## a free-standing (010) film of 6 cation layers cut from polar orthorhombic (Pca21) ZrO2, polar axis c, 2×1 cell, bare, doped with 2 Al for Zr and 1 O vacancy per 54 Å² cell, dopants in the outermost cation layer
one-shot HSE06 on r2SCAN+rVV10 orbitals and geometries results
remark: not checked against measurements; the k-mesh can miss a band edge
ionisation energy I for the face near the dopant sites: 8.22 eV
IE (face away from the dopants): 8.78 eV
electron affinity E_ea of the film face nearer the dopant atoms: 2.94 eV
E_vac − E_CBM at the far surface: 3.50 eV
calculated band gap E_g (counting any surface states): 5.28 eV

## Ni(cyclo[CCHCHCHCH])(NO) adsorbed on Ni-terminated δ-Ni2Si(100) (axes b < a < c) precovered with 15.3 Si per nm², 1.05 nm² cell
rev-vdW-DF2 results
remark: the surface itself rearranges; an adsorbed state may be short-lived
shortest Ni–Si bond length between adsorbate and surface: 2.32 Å
shortest C–Si bond length between adsorbate and surface: 1.89 Å
shortest N–Si bond length between adsorbate and surface: 1.81 Å
shortest O–Si bond length between adsorbate and surface: 1.73 Å
longest nickel-carbon bond length in the adsorbate: 2.18 Å
longest intra-adsorbate C-C bond length: 1.46 Å

## a-InGaZnO (In:Ga:Zn = 3:2:1), O atom (neighbours Ga at 1.86 Å (which has 4 O), Ga at 1.94 Å (5 O), Zn at 2.05 Å (5 O), In at 2.36 Å (6 O); 2.26 Å from the defect) at an O vacancy (charge +2; the missing O was bonded to 1 In, 2 Ga and 1 Zn; nearest metals In at 2.3 Å, Ga at 2.3 Å, Ga at 2.4 Å, Zn at 2.9 Å and Ga at 3.0 Å)
LAK ΔSCF on r2SCAN geometries results
remark: not checked against measurements; a learned potential made the glass; without the cell's charged background, about 0.2 eV higher per unit of positive charge
O 1s core-level binding energy shift relative to the O average in the defect-free film: 0.60 eV

## SiO₂/GaN(11̄00), Si atom (bonded to 2 O at 1.60 to 1.61 Å, 1 N at 1.84 Å and 1 Si at 2.48 Å; 1.5 Å from the defect's centre; 0.9 Å into the amorphous SiO2 from the interface) at an O vacancy (charge 0; 1.4 Å into the amorphous SiO2 from the interface) in a stack
r2SCAN ΔSCF on HSE06 geometries results
remark: atoms' shifts narrowly missed their lab check; one small model of the interface; the frozen core made Si's shifts 12% too large in test molecules
Si 2p XPS peak shift toward higher binding energy from the average position inside the amorphous SiO₂ before the defect is introduced: -1.50 eV

## baddeleyite (zirconia), C-on-O substitution complexed with a F-on-O substitution (CO–FO), charge 0, spin 1/2, on the O site with 4 Zr at a mean 2.21 Å and the O site with 3 Zr at a mean 2.09 Å, about C1 symmetry, nucleus: Zr with 6 O at 2.07 to 2.33 Å and 1 C at 2.20 Å, 2.2 Å from the atom with the most spin
PBEsol on HSE06 geometries results
remark: this charge is never the stable one; the isotropic part lacks core polarization
axial hyperfine parameter b of ⁹¹Zr (defined by A∥ = a + 2b): -3.46 MHz

## amorphous Ga-Zn mixed oxide with a molar Ga-to-Zn ratio of 1:2, O atom (bonded to 1 Ga and 3 Zn; 3.94 Å from the defect) at interstitial H (charge -1; as a hydroxyl; nearest metals Ga at 2.3 Å, Ga at 2.5 Å, Ga at 2.5 Å, Zn at 3.0 Å and Zn at 3.5 Å)
r2SCAN results
remark: not checked against measurements; a learned potential made the glass; metals trap two of the electrons, and in HSE06 such forms are almost never as stable as charge +1; without the cell's charged background, about 0.2 eV higher per unit of positive charge; with the core hole its sign may differ
O 1s BE shift (initial state only) vs. mean O BE of the defect-free film: 0.69 eV
initial-state O 1s core-level shift (CLS) from the same atom's binding energy in the pristine structure: -0.02 eV

## amorphous In-Ga-Zn oxide (In:Ga:Zn = 4:2:3), O atom (bonded to 4 In; 3.80 Å from the defect) at an O vacancy with one H 3.5 Å away (charge -1; as H on metal; the missing O was bonded to 3 In and 1 Zn; the metals nearest to the vacant site are In at 1.9 Å, In at 2.2 Å, In at 2.2 Å, In at 2.4 Å and Zn at 2.9 Å)
r2SCAN results
remark: not checked against measurements; a learned potential made the glass; it may ionize in a larger cell; metals trap two of the electrons, and in HSE06 such forms are almost never as stable as charge +1; without the cell's charged background, about 0.2 eV higher per unit of positive charge; with the core hole its sign may differ
O 1s BE shift (initial state only) vs. mean O BE of the defect-free film: 0.19 eV
initial-state O 1s core-level shift (CLS) from the same atom's binding energy in the pristine structure: -0.41 eV

## Bi/Ru(0001) (single adatom)
transition-state theory on PBEsol with r2SCAN+rVV10's prefactor results
remark: the same calculation in r2SCAN+rVV10 missed its lab check on barriers
jump rate per path along the easiest diffusion direction at 25 °C: 1.6e+10 s⁻¹
jump rate per path along the easiest diffusion direction at 100 °C: 3.8e+10 s⁻¹